DFT results

According to sX-LDA, Hg₃SSeTe in Imm2, orthorhombic (fixed Cd₃SSeTe cell) has a calculated bandgap of 0.00 eV. According to HISS+SOC, ScTiN in P$\bar{6}$m2 has an average volume per atom of 13.7 A^3/atom.